zinc-blende GaP in F-43m, interstitial Ga, charge +2, spin 1/2, about Td symmetry, nucleus: P with 4 Ga at 2.35 to 2.36 Å, 9.74 Å from the atom with the most spin, mean of 12 alike; HSE (remark: the isotropic part lacks core polarization); weakest principal phosphorus-31 hyperfine coupling 4.50 MHz; middle principal phosphorus-31 HFC value by magnitude 4.66 MHz; ³¹P principal hyperfine coupling constant (largest in magnitude) 7.07 MHz
β-Si3N4 in P63/m, C on Si's site next to P on Si's site, charge 0, spin 1/2, about C1 symmetry, nucleus: P with 4 N at 1.54 to 1.69 Å, part of the defect, 3.36 Å from the atom with the most spin; HSE (remark: the isotropic part lacks core polarization); weakest principal phosphorus-31 hyperfine coupling 3.53 MHz; middle principal phosphorus-31 HFC value by magnitude 5.64 MHz; ³¹P principal hyperfine coupling constant (largest in magnitude) 7.20 MHz
alpha-quartz SiO2 in P3221, O-site P, charge 0, spin 1/2, about C1 symmetry, nucleus: P with 2 Si at 2.16 to 2.17 Å, part of the defect and with the most spin; HSE (remark: the isotropic part lacks core polarization); weakest principal phosphorus-31 hyperfine coupling -142 MHz; middle principal phosphorus-31 HFC value by magnitude -151 MHz; ³¹P principal hyperfine coupling constant (largest in magnitude) 698 MHz
Si2N2O in Cmc21, P on Si's site next to interstitial H, charge +1, spin 1/2, about C1 symmetry, nucleus: P with 1 O at 1.55 Å and 3 N at 1.64 Å, part of the defect, 3.09 Å from the atom with the most spin; HSE (remark: this charge is never the stable one; the isotropic part lacks core polarization); weakest principal phosphorus-31 hyperfine coupling -0.59 MHz; middle principal phosphorus-31 HFC value by magnitude -0.88 MHz; ³¹P principal hyperfine coupling constant (largest in magnitude) 2.84 MHz